Computed values

| Compound | Space group | Method | States at the Fermi level [per eV per atom] |
|---|---|---|---|
| Cu₆NiSr₂Zn | C2/m | DFT (r2SCAN) | 0.45 |
| Rh₃Sn₅Y₂ | Cmc2₁ | DFT (r2SCAN) | 0.40 |
| InIr₄MgSc₂ | P4/mmm | DFT (r2SCAN) | 0.32 |
| IrMo₅V₆ | Immm | DFT (r2SCAN) | 0.51 |
| Ba₃Pd₃Zn | Cmcm | DFT (r2SCAN) | 0.54 |
| Pd₂Pt₂Y₇ | Imm2 | DFT (r2SCAN) | 0.92 |
| CdH₄Hg₃ | Immm | r2SCAN+rVV10 | 0.17 |
| C₅Nb₂Ta₄ | C2/m | DFT (r2SCAN) | 0.33 |
| BaIrZn₂ | Cmcm | DFT (r2SCAN) | 0.66 |
| Ca₂Fe₆P₅ | I4/mmm | DFT (r2SCAN) | 0.35 |
| AgMgY₃ | Cmcm | DFT (r2SCAN) | 0.90 |
| Ag₃Pd₂Y₃ | P-62m | DFT (r2SCAN) | 0.69 |
| GeOPtSc₄ | Cmcm | DFT (r2SCAN) | 0.32 |
| Mo₃Nb₃W₂ | Immm | DFT (r2SCAN) | 0.48 |
| La5Ir2Ag | I4/mcm | DFT (r2SCAN) | 1.03 |
| CeScSb | I4/mmm | r2SCAN+rVV10 | 0.66 |
| Nb₂RuSi₂ | P4/mbm | DFT (r2SCAN) | 0.18 |
| AsLaS | Pnma | DFT (r2SCAN) | 0.002 |
| Heusler MnPbRh₂ | - | DFT (r2SCAN) | 0.32 |
| ZrVAs | Pnma | DFT (r2SCAN) | 0.26 |
| Ir₂PuSi₂ | P4/nmm | DFT (r2SCAN) | 0.78 |
| Ba₂GaSn₆ | Fm-3m | DFT (r2SCAN) | 0.40 |
| AuFeY₄ | C2/c | DFT (r2SCAN) | 0.74 |
| Sc3ZrCo8 | R3m | DFT (r2SCAN) | 0.96 |
| Fe₃Ni₄V | I4/mmm | DFT (r2SCAN) | 0.51 |
| Au₆CuPd₁₂ | R-3 | DFT (r2SCAN) | 0.79 |
| NbSe2S | P21/m | r2SCAN+rVV10 | 0.29 |
| CuAu4 | C2/m | DFT (r2SCAN) | 0.26 |
| PrRu3B2 | P6/mmm | DFT (r2SCAN) | 0.61 |
| Lu3NiGa5 | P-62m | DFT (r2SCAN) | 0.23 |
| CoMn4O8 | C2/m | r2SCAN+U | 0.017 |
| Ag₅InSr | I-4m2 | DFT (r2SCAN) | 0.36 |